First-principles data

compound, symmetry, system, method, remark, workfunction [eV], experiment
BiInNi₃(11-20) surface, P-6m2, thickness t = 4.3 Å, PBEsol, -, 4.14, -
FeTaGe(10-10) surface, P-62m, thickness t = 10.7 Å, r2SCAN, doubtful, 4.20, -
Nb, Fd-3m, "(111) surface, 11.0 Å film", r2SCAN+SOC, -, 4.22, "Nb (bcc, Im-3m): work function = 4.36 eV (single crystal, (111) face)"
fcc silver(311) surface, -, thickness t = 15.9 Å, HISS, -, 3.98, Ag (Fm-3m): work function = 4.64 eV
GaBNP, -, "Ge substituting for Ga in a sheet, 1 in 8", PBEsol, -, 3.64, -
IrTi₂O₅(100) surface, C2/m, thickness t = 9.6 Å, r2SCAN, -, 5.62, -
PdRuSc₂(110) surface, P4/mmm, thickness t = 9.1 Å, HSE06, -, 3.93, -
Ni₂PdFe₂(100) surface, P4/mbm, thickness t = 6.7 Å, PBEsol, -, 4.46, -
AlGa₂Ni₄Y(11-20) surface, R-3m, thickness t = 6.0 Å, r2SCAN, -, 4.48, -
tantalum disulfide (TaS₂), -, "Bi dopant on a S site (Bi(S)) in a sheet, sublattice concentration 1/24", r2SCAN+SOC, doubtful, 5.05, -
NbIr2, I41/amd, "(001) surface, 12.0 Å film", LDA, -, 5.16, -
Cu₅CoTi₆(010) surface, Cmm2, thickness t = 19.4 Å, r2SCAN, -, 4.30, -